DFT results

crystal, space group, theory, volume magnetization μ_0M [T]
CsCuCl3 (cesium copper trichloride), C2/m, r²SCAN+rVV10, 0.089